DFT results

Calculations on a chlorine substitutional on nitrogen (site 5 of 7) in Hf3Zr3NbN7 [Cm] (1 in 21) with LDA yield a near-Fermi-level density of states (DOS, window half-width ≈ 0.4 eV) of 0.344 states/eV per atom.
With HSE12s, we obtain for a neutral hydrogen interstitial defect in Ca2Cu2AsSb [P-6m2] (24-atom cell) (remark: doubtful: the average over energy may be far from the value at the Fermi level itself, and can even change the other way) a near-Fermi-level density of states (DOS, window half-width ≈ 0.4 eV) of 0.123 states/eV per atom.
With r2SCAN, we obtain for Ag substituting for Pd in Pt5Pd2Zn [Pbam] (1 in 8) a near-Fermi-level density of states (DOS, window half-width ≈ 0.4 eV) of 1.004 states/eV per atom.
With r2SCAN, we obtain for La3Pt4Zn3Cd [Cm] an enthalpy of formation of -0.9 eV/atom.